DFT results

With ωB97X-D3(BJ), we obtain for gaseous SeHEt⁺ (doublet, cation of: ethylhydridoselenium) a Hirshfeld charge on the Se atom of 0.59 e, a Hirshfeld charge on the lone H on the central Se of 0.12 e, a Hirshfeld charge on the ethyl ligand of 0.29 e, a Hirshfeld spin population on the Se atom of 0.89, a Hirshfeld spin population on the lone H on the central Se of 0.02 and a Hirshfeld spin population on the ethyl ligand of 0.09. Calculations on gaseous Se(NMe2)2⁺ (doublet, cation of: bis(dimethylamido)selenium) with ωB97X-D3(BJ) yield a Hirshfeld charge on the Se atom of 0.43 e, a least positive Hirshfeld charge on one dimethylamido ligand of 0.18 e, a most positive Hirshfeld charge on one dimethylamido ligand of 0.40 e, a Hirshfeld spin population on the Se atom of 0.37, a lowest Hirshfeld spin population on one dimethylamido ligand of 0.04 and a highest Hirshfeld spin population on one dimethylamido ligand of 0.60. Calculations on gaseous SeO(OH)2⁺ (doublet, cation of: dihydroxooxoselenium) with ωB97X-D3(BJ) yield a Hirshfeld charge on the Se atom of 0.83 e, a Hirshfeld charge on the lone O on the central Se of -0.01 e, a least positive Hirshfeld charge on one hydroxo ligand of 0.08 e, a most positive Hirshfeld charge on one hydroxo ligand of 0.10 e, a Hirshfeld spin population on the Se atom of 0.07 and a Hirshfeld spin population on the lone O on the central Se of 0.87. Calculations on gaseous SeO2 (name: selenium dioxide) with ωB97X-D3(BJ) yield a Hirshfeld charge on the Se atom of 0.61 e and a Hirshfeld charge on each O atom of -0.31 e. Calculations on gaseous SeOBr⁺ (singlet, cation of: bromooxoselenium) with ωB97X-D3(BJ) yield a Hirshfeld charge on the Se atom of 0.82 e, a Hirshfeld charge on the O atom of -0.10 e and a Hirshfeld charge on the Br atom of 0.28 e. With ωB97X-D3(BJ), we obtain for gaseous SeO2Cl2 (name: dichlorodioxoselenium) a Hirshfeld charge on the Se atom of 0.64 e, a Hirshfeld charge on each O atom of -0.31 e and a Hirshfeld charge on each Cl atom of -0.01 e. With ωB97X-D3(BJ), we obtain for gaseous SeH(OEt) (name: ethoxohydridoselenium) a Hirshfeld charge on the Se atom of 0.09 e, a Hirshfeld charge on the lone H on the central Se of 0.04 e and a Hirshfeld charge on the ethoxo ligand of -0.12 e. Calculations on gaseous SeO2Cl⁺ (singlet, rearranged, cation of: chlorodioxoselenium) with ωB97X-D3(BJ) yield a Hirshfeld charge on the Se atom of 0.93 e, a least positive Hirshfeld charge on one O atom of -0.10 e, a most positive Hirshfeld charge on one O atom of -0.07 e and a Hirshfeld charge on the Cl atom of 0.24 e. With ωB97X-D3(BJ), we obtain for gaseous SeMe(SH)⁻ (doublet, anion of: methyl(sulfanyl)selenium) a Hirshfeld charge on the Se atom of -0.34 e, a Hirshfeld charge on the methyl ligand of -0.15 e, a Hirshfeld charge on the sulfanyl ligand of -0.50 e, a Hirshfeld spin population on the Se atom of 0.54, a Hirshfeld spin population on the methyl ligand of 0.03 and a Hirshfeld spin population on the sulfanyl ligand of 0.43. With ωB97X-D3(BJ), we obtain for gaseous SeOF3⁺ (singlet, cation of: trifluorooxoselenium) a Hirshfeld charge on the Se atom of 1.02 e, a Hirshfeld charge on the O atom of -0.11 e and a Hirshfeld charge on each F atom of 0.03 e. With ωB97X-D3(BJ), we obtain for gaseous SeH(OiPr)⁻ (doublet, anion of: hydrido(isopropoxo)selenium) a Hirshfeld charge on the Se atom of -0.41 e, a Hirshfeld charge on the lone H on the central Se of -0.01 e, a Hirshfeld charge on the isopropoxo ligand of -0.58 e, a Hirshfeld spin population on the Se atom of 0.58, a Hirshfeld spin population on the lone H on the central Se of 0.01 and a Hirshfeld spin population on the isopropoxo ligand of 0.40. With ωB97X-D3(BJ), we obtain for gaseous SeH(SMe) (name: hydrido(methanethiolato)selenium) a Hirshfeld charge on the Se atom of -0.02 e, a Hirshfeld charge on the lone H on the central Se of 0.04 e and a Hirshfeld charge on the methanethiolato ligand of -0.02 e. With ωB97X-D3(BJ), we obtain for gaseous SeCl(NEtMe)⁺ (doublet, cation of: chloro(ethylmethylamido)selenium) (remark: the ion is at best metastable) a Hirshfeld charge on the Se atom of 0.46 e, a Hirshfeld charge on the Cl atom of 0.08 e, a Hirshfeld charge on the ethylmethylamido ligand of 0.46 e, a Hirshfeld spin population on the Se atom of 0.39, a Hirshfeld spin population on the Cl atom of 0.06 and a Hirshfeld spin population on the ethylmethylamido ligand of 0.55. Calculations on gaseous SeF4⁺ (doublet, cation of: selenium tetrafluoride) with ωB97X-D3(BJ) yield a Hirshfeld charge on the Se atom of 0.98 e, a least positive Hirshfeld charge on one F atom of 0.00 e, a most positive Hirshfeld charge on one F atom of 0.01 e, a Hirshfeld spin population on the Se atom of 0.36, a lowest Hirshfeld spin population on one F atom of 0.03 and a highest Hirshfeld spin population on one F atom of 0.29. With ωB97X-D3(BJ), we obtain for gaseous SeMe(SH)⁺ (doublet, cation of: methyl(sulfanyl)selenium) a Hirshfeld charge on the Se atom of 0.44 e, a Hirshfeld charge on the methyl ligand of 0.21 e, a Hirshfeld charge on the sulfanyl ligand of 0.35 e, a Hirshfeld spin population on the Se atom of 0.60, a Hirshfeld spin population on the methyl ligand of 0.05 and a Hirshfeld spin population on the sulfanyl ligand of 0.35. Calculations on gaseous SeH(SH)⁺ (doublet, cation of: hydrido(sulfanyl)selenium) with ωB97X-D3(BJ) yield a Hirshfeld charge on the Se atom of 0.46 e, a Hirshfeld charge on the lone H on the central Se of 0.13 e, a Hirshfeld charge on the sulfanyl ligand of 0.42 e, a Hirshfeld spin population on the Se atom of 0.56, a Hirshfeld spin population on the lone H on the central Se of 0.01 and a Hirshfeld spin population on the sulfanyl ligand of 0.43.